DFT results

RPBE-D3//r2SCAN+rVV10 gives octafluorocyclobutane adsorbed on β-Si3N4(0001) with 6.0 F and 6.0 NH per nm² (coverage 0.67 per nm², intact) (remark: not checked against measurements) an adsorption energy (negative if bound) of -0.28 eV.
ωB97M-V//r2SCAN+rVV10 predicts that Zr(NEtMe)4 adsorbed on fluorinated α-Al2O3(0001), with 15.3 bridging F per nm² (coverage 0.73 per nm², intact) (remark: not checked against measurements) has an adsorption energy (negative if bound) of -0.78 eV.
r2SCAN-D4//ωB97X-D3(BJ) predicts that the gas-phase dissociative ionization e⁻ + SiH2(SiMe3) → SiH(SiMe3)⁺ + H + 2 e⁻ (remark: not checked against measurements) has a thermochemical threshold energy at 0 K of 10.49 eV.
DFT (r2SCAN) predicts that an In atom (bonded to 5 O; to 6 O without the defect; 3.76 Å from the defect) at an O vacancy holding one H (charge +1; as H on metal; the missing O was bonded to 1 In, 1 Ga and 2 Zn; nearest metals Zn at 1.6 Å, In at 2.2 Å, Zn at 2.6 Å, Ga at 3.1 Å and In at 3.4 Å) in non-crystalline InGaZnO4 formed by cooling at 270 kelvin per picosecond (remark: not checked against measurements; a learned potential made the glass; includes a lasting rearrangement of the glass; without the cell's charged background, about 0.2 eV higher per unit of positive charge; with the core hole its sign may differ) has an initial-state In 1s binding-energy shift (relative to its element's mean in the defect-free film) of 0.79 eV and an initial-state In 1s binding-energy shift (relative to the same atom without the defect) of 0.29 eV.
rev-vdW-DF2 predicts that an ordered monolayer of the thiol C18H38S (R-SH → RS* + ½ H2, R = octadecyl) on bare Cu(111) (5.21 molecules per nm², 2 per cell) (remark: not checked against measurements) has a work function of the uncoated surface of 5.07 eV.
ωB97X-D3(BJ) gives gaseous In(allyl)Me⁻ (singlet, anion of: (allyl)(methyl)indium) (remark: a structure keeps a stray imaginary mode) a zero-point energy of 2.758 eV.
r2SCAN-D4//ωB97X-D3(BJ) predicts that neutral loss of CO on electron ionization of gaseous FeCl2(CO)4 (products: FeCl2(CO)3⁺ + CO + 2 e⁻) (remark: not checked against measurements; a ground state's spin is unsure) has a thermochemical threshold energy at 0 K of 10.07 eV.
HSE06 on r2SCAN geometries gives an In atom (bonded to 6 O at 2.07 to 2.28 Å) in a-In–Ga–Zn–O with cation ratio In:Ga:Zn = 4:1:1 (quenched structure 1, no defects) (remark: such values missed their lab check, which had only other elements; a learned potential made the glass) a quadrupole coupling C_Q of ¹¹⁵In of 127 MHz.
transition-state theory on rev-vdW-DF2//r2SCAN+rVV10 gives methoxytrimethylsilane adsorbed on clean Ru(0001) surface (A = 1.01 nm², P = 10 Pa) (remark: this method missed its lab check on desorption) a log10 of the equilibrium fractional coverage by the intact molecule, ignoring reactions (250 °C) of -7.0.
r2SCAN-D4//ωB97X-D3(BJ) predicts that the electron-induced ion-pair dissociation of gaseous RuF(CO) into CO⁺ and RuF⁻ (remark: not checked against measurements) has a thermochemical threshold energy at 0 K of 14.85 eV.
RPBE//rev-vdW-DF2 gives the elementary step CH3C(CH)N* + O* → CH3C(C)N* + OH* on Mo(321) an activation barrier from the separately adsorbed reactants of 1.37 eV.
ωB97M-V//ωB97X-D3(BJ) gives the gas-phase ion-pair formation e⁻ + ZrF4(OMe2) → ZrF3(OMe2)⁺ + F⁻ + e⁻ (remark: not checked against measurements) a thermochemical threshold energy at 0 K of 9.17 eV.
r2SCAN-D4//PBE0-D3(BJ) gives gaseous TaCl2 (remark: a ground state's spin is unsure) an energy of the broken-symmetry doublet relative to the quartet of 16.4 kJ/mol.
ωB97X-D3(BJ) gives gaseous Rh(hfac)(C2H4)2⁺ (doublet, cation of: bis(ethylene)(hexafluoroacetylacetonato)rhodium) a Hirshfeld charge on the Rh atom of 0.62 e, a Hirshfeld charge on the hexafluoroacetylacetonato ligand of -0.08 e, a Hirshfeld charge on each ethylene ligand of 0.23 e, a Hirshfeld spin population on the Rh atom of 0.96, a Hirshfeld spin population on the hexafluoroacetylacetonato ligand of 0.03 and a Hirshfeld spin population on each ethylene ligand of 0.00.
DFT (r2SCAN) predicts that near-interface V_O for SiO2 on the polar c-plane faces of 4H-SiC (d = 3.1 Å into a-SiO2 from interface 1, 4H-SiC(0001) Si face / a-SiO2, 2 Si nearest neighbors) (remark: one site in one model; one charge is only metastable; the same calculation in HSE06 missed its lab check) has a transition level above valence band of 4H-SiC (+1/0) of -0.31 eV.
RPBE on r2SCAN geometries predicts that the midpoint of the 1/6[11-2](111) slip path in a random fcc Ag0.833Zn0.167 alloy (local composition same as the bulk alloy (unsegregated)) (remark: not checked against measurements) has a generalized stacking fault energy of 71.6 mJ/m².
r2SCAN ΔSCF on r2SCAN+rVV10 geometries gives an O atom (in a molecule with no bond to the surface; bonded to C; accepting an H bond from O) of intact adsorbed HCOOH on α-cristobalite SiO2(101) with 2.4 OSiMe3 and 2.4 OH per nm² (coverage 0.61 per nm²) (remark: its lab check passed, but had no case like this; one of several forms of this termination; at best metastable, as a reacted form is lower) a core-level O 1s binding energy (from the vacuum level of the adsorbate-free surface, calibrated to one measured line) of 537.51 eV, a core-level O 1s binding-energy shift (relative to the substrate's own line) of 0.24 eV, an initial-state part of the O 1s shift (relative to the substrate's own line) of 0.10 eV and a final-state (screening) part of the O 1s shift (relative to the substrate's own line) of 0.14 eV.
PBE0-D3(BJ)//ωB97X-D3(BJ) predicts that the gas-phase dissociation WClBr3 → WClBr2 + Br (remark: not checked against measurements) has a bond dissociation energy at 0 K of 3.29 eV.
r2SCAN+rVV10 predicts that rock salt AlN with Dy on 8.33% of the cation sites (stress-free, one quasi-random Al44Dy4N48 cell) has an effective coordination number of Al of 5.8, a mean bond length of Al of 2.040 Å, an effective coordination number of Dy of 6.0, a mean bond length of Dy of 2.244 Å, an effective coordination number of N of 5.7 and a mean bond length of N of 2.050 Å.
PBE0-D3(BJ)//ωB97X-D3(BJ) gives the gas-phase dissociative ionization e⁻ + GaF → Ga + F⁺ + 2 e⁻ (remark: not checked against measurements) a thermochemical threshold energy at 0 K of 23.26 eV.
HSE06 on r2SCAN geometries gives an In atom (bonded to 5 O; 3.60 Å from the defect) at an O vacancy holding two H (charge +2; as one H on metal and a hydroxyl; the missing O was bonded to 4 In and 1 Zn; nearest metals Zn at 2.0 Å, In at 2.3 Å, In at 2.6 Å, In at 2.7 Å and In at 2.8 Å) in a-In-Zn-O (cation ratio In:Zn = 5:1) (remark: such values missed their lab check, which had only other elements; a learned potential made the glass) a quadrupole coupling C_Q of ¹¹⁵In of -272 MHz.
ωB97M-V/C-PCM//B3LYP-D4 with no outer waters and a literature proton hydration energy predicts that VO2Cl(H2O)3(aq) = VO2Cl(OH)⁻ + 2 H2O + H⁺ (remark: the same calculation in ωB97M-V/SMD missed its lab check) has a pKa at 25 °C of -7.4.
scalar-relativistic LDA predicts that an isolated neutral Be–Pb atom pair (lowest unrestricted SCF solution located) (remark: unlike r2SCAN's) has a net number of unpaired spins (0.6 Å apart) of 0.00.
rev-vdW-DF2//r2SCAN+rVV10 predicts that the etch step HF(g) → F (on 1 Zr) + H (on 1 O) (HF splitting its H-F bond, starting over Zr and O) on hydroxylated monoclinic ZrO2(-111), with 4.5 bridging OH per nm² (1.33 nm² surface cell) (remark: not checked against measurements; other bonds change too) has an energy of the same dissociation (from the separated reactants to its lowest product found, which may be bonded otherwise than in the equation) of -1.30 eV.